compound	case	method	remark	energy to release H to an interstitial site 3.5 Å into amorphous SiO2, Fermi level at the CBM of amorphous La2O3 [eV]
an O vacancy with added H near the interface of amorphous La2O3 on amorphous SiO2	1.6 Å into the amorphous SiO2 from interface 1	r2SCAN	one site in one model; not checked against measurements	0.32